a free-standing (110) film of 6 cation layers cut from rutile (P42/mnm) SnO2, 2×1 cell, bare, doped with 1 Ti for Sn per 43 Å² cell, dopants in the second cation layer by one-shot HSE06 on r2SCAN+rVV10 orbitals and geometries (remark: the same calculation in r2SCAN+rVV10 missed its lab check) → segregation energy, E(Ti at this site) − E(Ti at film center) -0.082 eV per Ti